Simulation summary

With HSE06 at r2SCAN's lattice, we obtain for substitutional C on the O site neighboring substitutional C on the O site in o-hafnia [Pca21] (charge +1, at a 4-fold site of O, C1 symmetry, local vibrational mode: the only one, mainly a stretch of C-C) (remark: its lab check passed, but had no case like this) a ν_harm of 1627 cm⁻¹.
With r2SCAN+rVV10, we obtain for the band of the O-H stretch of weakly hydrogen-bonded OH bonded to Si (the higher in wavenumber of 2 such; 2 modes per cell) at the reacting site before the step O-H* + SiMe2(NMe2)2 → O-SiMe(NMe2)2* + CH4 on OH-terminated α-cristobalite SiO2(101) with 4.9 single Si-OH groups per nm² (1.6 nm² cell) (remark: such values missed their lab check in r2SCAN+rVV10) a harmonic vibrational frequency (intensity-weighted average) of 3773 cm⁻¹ and a harmonic frequency with H replaced by D of 2748 cm⁻¹.
Calculations on substitutional B on the Ga site neighboring substitutional Be on the Ga site in wurtzite gallium nitride [P63mc] (charge 0, Cs symmetry, local vibrational mode: the 3rd highest of 11) with PBEsol at r2SCAN's lattice (remark: may lie within the host's longitudinal optical band) yield a ν_harm of 755 cm⁻¹.
With PBEsol at r2SCAN's lattice, we obtain for substitutional Be on the Ga site neighboring a Ga-on-As antisite in zinc-blende gallium arsenide (charge -1, C3v symmetry, local vibrational mode: the 2nd highest of 2) (remark: may lie within the host's longitudinal optical band) a harmonic mode frequency ω (64-site supercell, Brillouin zone sampled at one point) of 285 cm⁻¹.
With r2SCAN+rVV10, we obtain for a gain peak (mostly the O-H stretch of hydrogen-bonded OH bonded to Ga and In) in the infrared difference spectrum (after less before, reacting groups only, field normal to the surface, 20 cm-1 line width) of the step O-GaMe2* + H2O → O-GaMe(OH)* + CH4 (earlier: GaMe3 binds at O-H and loses Me as CH4) on amorphous InGaZnO4 with a surface OH density of 6.9 nm⁻² (1.2 nm² cell) (remark: such values missed their lab check in r2SCAN+rVV10; one small patch, and a learned potential made the glass; the product may have lower forms) a ν̃_harm of 3474 cm⁻¹.
With PBEsol at r2SCAN's lattice, we obtain for substitutional In on the Zn site neighboring substitutional N on the O site in wurtzite zinc oxide (charge 0, C3v symmetry, local vibrational mode: the highest of 2, mainly a stretch of In-N) (remark: its lab check passed, but had no case like this) a ν_harm of 626 cm⁻¹.
Calculations on a gain peak (mostly the umbrella of CH3 bonded to Si) in the infrared difference spectrum (after less before, reacting groups only, field normal to the surface, 20 cm-1 line width) of the step SiMe3(NMe2) → SiMe3* + NMe2* on bare hexagonal La2O3(0001) (1.2 nm² cell) with r2SCAN+rVV10 (remark: such values missed their lab check in r2SCAN+rVV10; the product may have lower forms) yield a ν̃_harm of 1278 cm⁻¹.
Calculations on the band of the rock of CH3 bonded to Si (the lower in wavenumber of 2 such; one mode per cell) at the reacting site after the step SiMe2(NMe2)2 → SiMe2(NMe2)* + NMe2* on bare α-Al2O3(0001) (1.4 nm² cell) with r2SCAN+rVV10 (remark: such values missed their lab check in r2SCAN+rVV10; other bonds also changed, which the equation doesn't show; the product may have lower forms) yield a ν̃_harm of 771 cm⁻¹.
With DFT (r2SCAN), we obtain for substitutional C on the S site neighboring a S monovacancy in tungstenite (tungsten disulfide) [P63/mmc] (2H polytype, at the measured lattice, charge 0, C3v symmetry, local vibrational mode: the highest of 2, 2-fold degenerate) a ν_harm of 785 cm⁻¹, a harmonic vibrational wavenumber (fewer displacements, as in the comparison of functionals) of 787 cm⁻¹ and a harmonic wavenumber ν̃ with the defect's carbon-12 atom replaced by carbon-13 of 756 cm⁻¹.
With r2SCAN+rVV10, we obtain for the band of the N-H stretch of hydrogen-bonded NH bonded to two Si (one mode per cell) at the reacting site after the step N-HfCl(NH2)2* + NH3 → N-Hf(NH2)3* + HCl (earlier: HfCl4 binds at N-H and loses Cl as HCl, then NH3 replaces the grafted group's Cl with NH2, releasing HCl (twice)) on β-Si3N4(0001) with 6.0 NH2/nm² and 6.0 NH/nm² (1.5 nm² cell) (remark: such values missed their lab check in r2SCAN+rVV10; the product may have lower forms) a ν̃_harm of 3406 cm⁻¹ and a harmonic frequency with H replaced by D of 2490 cm⁻¹.
With r2SCAN+rVV10, we obtain for the band of the antisymmetric Ru-C stretch of CH bonded to two C and Ru (the lower in wavenumber of 2 such; one mode per cell) at the reacting site after the step Ru(EtCp)2 → C14H17Ru* + H* (Ru(EtCp)2 dissociates at a C-H bond of an ethyl's CH3) on pristine Ir(111) slab (1.0 nm² cell) (remark: such values missed their lab check in r2SCAN+rVV10; the product may have lower forms) a ν̃_harm of 382 cm⁻¹ and a harmonic frequency with H replaced by D of 357 cm⁻¹.
With RPBE, we obtain for a substitutional N atom neighboring a substitutional Sn atom in α-germanium (at the measured lattice, charge 0, C3v symmetry, local vibrational mode: the highest of 2) a harmonic mode frequency ω (64-site supercell, Brillouin zone sampled at one point) of 417 cm⁻¹.